DFT results

## MoSSe (P-6m2)
HSE06@PBE results
calculated smallest direct gap: 1.479 eV

## Ga5P2As2Sb (R3m)
GFN1-xTB (tight binding) results
remark: without LO-TO splitting
highest zone-center phonon frequency: 334 cm⁻¹